1. rhombohedral LuWC2 in R-3m, rhombohedral: DFT (r2SCAN) TDDFT absorption depth at 30.4 nm 10.2 nm, TDDFT absorption depth at 58.4 nm 7.1 nm, R(30.4 nm) from TDDFT 1.98 %, R(58.4 nm) from TDDFT 23.6 %
2. orthorhombic Ba4Ir3O10 in Cmce, orthorhombic: DFT (r2SCAN) TDDFT absorption depth at 30.4 nm 18.2 nm, TDDFT absorption depth at 58.4 nm 5.4 nm, R(30.4 nm) from TDDFT 1.64 %, R(58.4 nm) from TDDFT 13.8 %
3. WRe8C in P3m1: DFT (r2SCAN) TDDFT absorption depth at 30.4 nm 32.5 nm, TDDFT absorption depth at 58.4 nm 4.2 nm, R(30.4 nm) from TDDFT 0.27 %, R(58.4 nm) from TDDFT 48.5 %
4. LaTiS3 in Pnma: DFT (r2SCAN) TDDFT absorption depth at 30.4 nm 31.6 nm, TDDFT absorption depth at 58.4 nm 9.6 nm, R(30.4 nm) from TDDFT 0.35 %, R(58.4 nm) from TDDFT 13.3 %
5. 2H-SiC in P63mc: DFT (r2SCAN) TDDFT absorption depth at 30.4 nm 50.5 nm, TDDFT absorption depth at 58.4 nm 10.1 nm, R(30.4 nm) from TDDFT 0.78 %, R(58.4 nm) from TDDFT 40.9 %
6. triclinic Gd2Mo4O15 in P-1, triclinic: DFT (r2SCAN) TDDFT absorption depth at 30.4 nm 18.3 nm, TDDFT absorption depth at 58.4 nm 12.2 nm, R(30.4 nm) from TDDFT 0.64 %, R(58.4 nm) from TDDFT 3.7 %